La-Li compound LaLi in #221, using the LaMg cell parameters
functional: PET-OMAD-S (machine-learned potential)
remark: without LO-TO splitting
ω_max(Γ): 275 cm-1

Ta-Ni compound TaNi2 in #139, (100) in-plane biaxial strain of +2.25%
functional: MACE-MPA-0 (machine-learned potential)
remark: without LO-TO splitting
ω_max(Γ): 199 cm-1